| formula | space group | case | theory | remark | result | measured |
|---|---|---|---|---|---|---|
| tetragonal Mn-Pt-Cu compound MnPtCu2 | I4/mmm, tetragonal | +1.5% strain applied along the [110] axis | PBEsol+DMFT | - | max. long-lived d moment (PM state) 3.798 μB; largest equal-time local magnetic moment of any d shell 3.909 μB | - |
| RuRh | P-6m2 | - | PBEsol+DMFT | - | max. long-lived d moment (PM state) 0.150 μB; largest equal-time local magnetic moment of any d shell 1.617 μB; QP mass enhancement 1.213 | - |
| hexagonal scandium aluminum germanide (ScAlGe) | P-62m, hexagonal | - | r2SCAN meta-GGA | - | ρ_ab (phonon-limited, 300 K) 124.6 uOhm cm; phonon contribution to the c-axis resistivity at 300 K 69.03 uOhm cm; EPC constant λ 0.649; electronic mean free path ℓ at 300 K 3.616 nm | - |
| monoclinic copper nickel oxide (CuNiO2) | C2/m, monoclinic | +1% (001) biaxial strain, out-of-plane dimension fixed | r2SCAN+SOC | doubtful | computed band gap 0.3 eV | CuNiO2 (phase not stated): band gap 2.4 eV (sol-gel film on p-Si) |
| trigonal SrZrSO6 | P312, trigonal | - | r2SCAN meta-GGA | - | static dielectric constant 17 | - |
| tetragonal titanium iridium silicide (Ti2IrSi2) | P4/mbm, tetragonal | - | PET-OMat-S (machine-learned potential) | - | volume 15 Å3/atom | - |
| D022 VPd3 | I4/mmm | -1% biaxial strain in the (001) plane | HSE06 hybrid DFT | doubtful: the run may have ended in a false, metastable or unconverged electronic or spin state | magnetic moment per atom 0.3 μB/atom | - |
| KNaTl2I4 | P2/m | +3% uniaxial strain along [100], other dimensions held | revM11 | - | computed minimum vertical band gap 7.691 eV | - |
| orthorhombic Ba-Ca-Mg compound BaCaMg | Imma, orthorhombic | - | r2SCAN meta-GGA | - | formation energy per atom 0.0 eV per atom | - |
| SrN3I | P21/m | - | r2SCAN+D3(BJ) | doubtful | hole effective mass (harmonic mean over directions) 0.870 m_0 | - |
| AuInSn2 | P4/mmm | - | rSCAN | doubtful | D(E) averaged from about 0.2 eV below to about 0.2 eV above E_F 0.428 states/eV per atom; average band velocity magnitude at E_F 8.472 10⁵ m/s | - |
| In3NbO4 | Imm2 | - | AM05 | - | hole effective mass (harmonic mean over directions) 0.724 m_0 | - |